Calculated properties

| crystal | symmetry | method | calculated band gap [eV] |
|---|---|---|---|
| WSi4As2P4 | P-6m2 | HSE06 | 0.81 |